Simulation summary

TiNbO4 (space group P-421m), (100) surface, 7.2 Å film
functional: PBE
remark: doubtful
density of states within about 0.2 eV of the Fermi energy: 0.255 states/eV per atom

hcp Ru (space group P63/mmc), (0001) surface, 8.6 Å film
functional: PBEsol+SOC
density of states within about 0.2 eV of the Fermi energy: 1.256 states/eV per atom

orthorhombic WNbO4 (space group Cmmm, #65), (010) slab, 14.1 Å slab
functional: PBE
density of states within about 0.2 eV of the Fermi energy: 0.465 states/eV per atom

CuAl2-type CrSb2 (space group I4/mcm), (101) surface, 8.6 Å film
functional: PBE
density of states within about 0.2 eV of the Fermi energy: 0.780 states/eV per atom
near-E_F spin polarization: 22.43 %
max. atomic spin moment m_s: 2.766 μB

HfCoNiSi2 (space group I-4m2), (100) surface, 3.7 Å film
functional: AM05
remark: doubtful: the cells may differ in a second way, such as a distortion that only some of them made, so their differences needn't come from the stated change
density of states within about 0.2 eV of the Fermi energy: 0.563 states/eV per atom

orthorhombic ordered W0.75Mo0.25 (space group Cmmm, #65)
functional: r2SCAN+SOC
density of states within about 0.2 eV of the Fermi energy: 0.412 states/eV per atom

TaNb (space group Cmme)
functional: optB88-vdW
density of states within about 0.2 eV of the Fermi energy: 1.462 states/eV per atom
mean carrier speed at the Fermi energy: 4.397 10⁵ m/s

TaTiSi2 (space group R-3m)
functional: PBE
density of states within about 0.2 eV of the Fermi energy: 0.597 states/eV per atom
mean carrier speed at the Fermi energy: 4.070 10⁵ m/s

tetragonal ordered Ta0.5Nb0.5C (space group P4/mmm, #123), (110) slab, 6.7 Å slab
functional: WC
density of states within about 0.2 eV of the Fermi energy: 0.407 states/eV per atom

CaLi2 (space group I4/mmm), (100) surface, 5.7 Å film
functional: PW91
density of states within about 0.2 eV of the Fermi energy: 0.924 states/eV per atom

rhombohedral MgFeO2 (space group R-3m, #166), (11-20) slab, 4.4 Å slab
functional: PBEsol
density of states within about 0.2 eV of the Fermi energy: 0.482 states/eV per atom
near-E_F spin polarization: -36.11 %
max. atomic spin moment m_s: 3.252 μB

rhombohedral TaSiC2 (space group R3m, #160), (11-20) slab, 9.6 Å slab
functional: r2SCAN
density of states within about 0.2 eV of the Fermi energy: 0.207 states/eV per atom

tetragonal YB2C2 (space group P4/mbm, #127), (101) slab, 7.3 Å slab
functional: r2SCAN
density of states within about 0.2 eV of the Fermi energy: 0.236 states/eV per atom

hexagonal CaGa2 (space group P6_3/mmc, #194), (11-20) slab, 9.0 Å slab
functional: revPBE
density of states within about 0.2 eV of the Fermi energy: 0.661 states/eV per atom

hexagonal LaAuGe (space group P6_3mc, #186), (11-20) slab, 4.5 Å slab
functional: PBEsol
remark: doubtful
density of states within about 0.2 eV of the Fermi energy: 0.429 states/eV per atom

orthorhombic Fe2Ni (space group Immm, #71), (010) slab, 5.1 Å slab
functional: r2SCAN
density of states within about 0.2 eV of the Fermi energy: 0.980 states/eV per atom
near-E_F spin polarization: -68.93 %
max. atomic spin moment m_s: 3.097 μB

monoclinic InSbTe3 (space group C2/m, #12), free-standing 2D crystal, 1-layer-thick film
functional: LDA
remark: doubtful
density of states within about 0.2 eV of the Fermi energy: 0.078 states/eV per atom

orthorhombic TaWMo (space group Fmm2, #42), (010) slab, 9.2 Å slab
functional: PBE
density of states within about 0.2 eV of the Fermi energy: 0.738 states/eV per atom

orthorhombic Ag2CuSn (space group Pmn2_1, #31), (100) slab, 6.9 Å slab
functional: r2SCAN
remark: doubtful
density of states within about 0.2 eV of the Fermi energy: 0.312 states/eV per atom

rhombohedral CuCrSe2 (space group R3m, #160), (11-20) slab, 7.3 Å slab
functional: PBE
remark: doubtful
density of states within about 0.2 eV of the Fermi energy: 0.205 states/eV per atom
near-E_F spin polarization: 99.99 %

FeCo2Pt3 (space group P4/mmm), (110) surface, 3.8 Å film
functional: PBEsol
density of states within about 0.2 eV of the Fermi energy: 1.267 states/eV per atom
near-E_F spin polarization: -67.77 %
max. atomic spin moment m_s: 3.081 μB

hcp Ag, (0001) slab, 7.1 Å slab
functional: SCC-DFTB (tight binding)
density of states within about 0.2 eV of the Fermi energy: 0.374 states/eV per atom

monoclinic AgAl5 (space group C2/m, #12), (100) slab, 7.0 Å slab
functional: r2SCAN
density of states within about 0.2 eV of the Fermi energy: 0.476 states/eV per atom

NaIn (space group Fd-3m), (001) surface, 7.4 Å film
functional: LDA
density of states within about 0.2 eV of the Fermi energy: 0.656 states/eV per atom